| crystal | symmetry | system | functional | remark | result |
|---|---|---|---|---|---|
| TaNbN2 | P-6m2 | - | PBEsol | doubtful | density of states within about 0.2 eV of the Fermi level 0.072 states/eV per atom |
| NbTiSi2 | #71 | under uniaxial strain of -2.4% in the [010] direction | optB88-vdW | - | density of states within about 0.2 eV of the Fermi level 0.534 states/eV per atom; mean Fermi velocity 5.101 10⁵ m/s |
| ordered Sn0.3Ge0.7 | #160 | - | GFN1-xTB (tight binding) | - | volume 27 Å³ per atom |
| MoBaP2O8 | #164 | - | PBEsol | - | density 4.040 g/cm³; mean distance to the nearest neighbour 1.686 Å; lattice constant a 5.209 Å; lattice constant c 7.404 Å; mean distance from the Mo site to its 6 nearest neighbours 1.987 Å |
| ordered AlAs0.25Sb0.75 | #65 | at a pressure of 4 GPa | LDA | - | volume 19 Å³ per atom |
| Ta2Zr | #139 | under uniaxial strain of +3% in the [001] direction | PET-MAD-S 1.6 (machine-learned potential) | - | volume 20 Å³ per atom |
| SrMg2Sb2 | P-3m1 | - | PBE | - | lowest optical phonon at the zone centre (negative if imaginary) 71.63 cm⁻¹; mean electronic relative permittivity 10.16 |
| MoWP2Cl2 | #187 | - | r2SCAN+rVV10 | - | density of states within about 0.2 eV of the Fermi level 0.640 states/eV per atom |